Computed values

Compound & Symmetry & System & Functional & Remark & Result \\
\hline
Cs2SiS3 & C2/m & neutral V_Si center, periodic cell with 36 atoms & r2SCAN meta-GGA & - & total spin moment ms of the cell 2 Bohr magnetons; highest spin moment of any atom 0.485 Bohr magnetons \\
MgMnF4 & P2_1/c & Cl_F center (next to 1 Mg and 2 Mn), 1 of 24 replaced & r2SCAN meta-GGA & - & total spin moment ms of the cell 0.000 Bohr magnetons; highest spin moment of any atom 4.427 Bohr magnetons \\
Li2MnTeO6 & C2 & neutral Te-on-Li antisite (6-fold site), 30-atom cell & r2SCAN+rVV10 & - & total spin moment ms of the cell 12 Bohr magnetons; highest spin moment of any atom 3.379 Bohr magnetons \\
ε-InSe & - & Ta_Se center (site 2 of 2), 1 of 16 replaced & GAM & doubtful: the moment doesn't fit the electron count, so bands are partly filled on this k-mesh & total spin moment ms of the cell 0.761 Bohr magnetons; highest spin moment of any atom 0.326 Bohr magnetons \\
Rb4AuICl2 & P2/m & neutral V_Au center, periodic cell with 32 atoms & r2SCAN+D3(BJ)-ATM & - & total spin moment ms of the cell 1 Bohr magnetons; highest spin moment of any atom 0.017 Bohr magnetons \\
Y3Sc4InN8 & P-4m2 & neutral V_Sc center (site 1 of 3), periodic cell with 32 atoms & r2SCAN meta-GGA & doubtful: the moment doesn't fit the electron count, so bands are partly filled on this k-mesh & total spin moment ms of the cell 2.756 Bohr magnetons; highest spin moment of any atom 0.331 Bohr magnetons \\
Ni5O8 & R-3m & F substituting for O (3-fold site), 1 in 16 & HSE06 hybrid DFT & - & total spin moment ms of the cell 9 Bohr magnetons; highest spin moment of any atom 1.741 Bohr magnetons \\
Sr2OBr2 & Ibam & N_O center, 1 of 6 replaced & DFT (PBEsol) & - & total spin moment ms of the cell 1 Bohr magnetons; highest spin moment of any atom 0.769 Bohr magnetons \\
MnS2 & Pm & neutral S_i center, periodic cell with 24 atoms & rVV10 & - & total spin moment ms of the cell 0.009 Bohr magnetons; highest spin moment of any atom 2.461 Bohr magnetons \\
In7GaAsSb7 & P1 & neutral V_In center (site 5 of 7), periodic cell with 48 atoms & HSE06 hybrid DFT & doubtful & total spin moment ms of the cell 0.490 Bohr magnetons; highest spin moment of any atom 0.024 Bohr magnetons \\
CuHg2GaSe4 & I-42m & neutral Cu_Ga center, periodic cell with 32 atoms & DFT-LDA & doubtful & total spin moment ms of the cell 0.235 Bohr magnetons; highest spin moment of any atom 0.023 Bohr magnetons \\
tetragonal YOCl & - & neutral Li_i center, periodic cell with 24 atoms & r2SCAN meta-GGA & - & total spin moment ms of the cell 1 Bohr magnetons; highest spin moment of any atom 0.107 Bohr magnetons \\
CoTeBr & C2/m & neutral Co_i center, periodic cell with 36 atoms & TM & - & total spin moment ms of the cell 2.999 Bohr magnetons; highest spin moment of any atom 1.518 Bohr magnetons \\
In6GaNAs6 & Cm & neutral In vacancy (site 5 of 6), 42-atom cell & r2SCAN+D4 & doubtful & total spin moment ms of the cell 0.358 Bohr magnetons; highest spin moment of any atom 0.080 Bohr magnetons \\
Sn2PtS3Se3 & P3m1 & Ga_Sn center (site 1 of 2), 12.5% Ga-doped & BEEF-vdW & doubtful: it relaxed to a cell whose proportions differ from the given one's by over 8% & total spin moment ms of the cell 0.851 Bohr magnetons; highest spin moment of any atom 0.162 Bohr magnetons \\
L10 NiCu & P4/mmm & Co_Ni center, 1 of 16 replaced & r2SCAN meta-GGA & doubtful: two programs disagree under PBEsol & total spin moment ms of the cell 7.649 Bohr magnetons \\
β-HgS & F-43m & Nb_Hg center, 1 of 16 replaced & DFT (PBEsol) & doubtful: the moment doesn't fit the electron count, so bands are partly filled on this k-mesh & total spin moment ms of the cell 1.963 Bohr magnetons; highest spin moment of any atom 0.905 Bohr magnetons \\
In2Ga4Te3S3 & - & Sb_Te center (next to 1 Ga and 2 In) in a sheet, 16.7% Sb-doped & r2SCAN meta-GGA & doubtful & total spin moment ms of the cell 0.333 Bohr magnetons; highest spin moment of any atom 0.047 Bohr magnetons \\
cinnabar-type CdTe & - & W_Cd center, 1 of 12 replaced & r2SCAN meta-GGA & doubtful: the moment doesn't fit the electron count, so bands are partly filled on this k-mesh & total spin moment ms of the cell 2.111 Bohr magnetons; highest spin moment of any atom 1.664 Bohr magnetons \\
21R-SiC & - & Se_C center (site 1 of 7), 14.3% Se-doped & HSE06 hybrid DFT & doubtful & total spin moment ms of the cell 0.125 Bohr magnetons; highest spin moment of any atom 0.056 Bohr magnetons \\
SrZnO2 & R-3m & P substituting for O, 1 in 14 & DFT (PBEsol) & - & total spin moment ms of the cell 1 Bohr magnetons; highest spin moment of any atom 0.264 Bohr magnetons \\
hexagonal LaH3O3 & - & neutral V_H center, periodic cell with 28 atoms & PBEsol+D3(BJ) & - & total spin moment ms of the cell 1 Bohr magnetons; highest spin moment of any atom 0.801 Bohr magnetons \\
Mg3Zn3S4Se2 & Cm & Sb_Se center (next to 2 Mg and 2 Zn), 1 of 6 replaced & r2SCAN meta-GGA & - & total spin moment ms of the cell 1 Bohr magnetons; highest spin moment of any atom 0.307 Bohr magnetons \\
YWN3 & Pm & C_N center (site 2 of 3), 1 of 21 replaced & r2SCAN meta-GGA & - & total spin moment ms of the cell 1 Bohr magnetons; highest spin moment of any atom 0.361 Bohr magnetons \\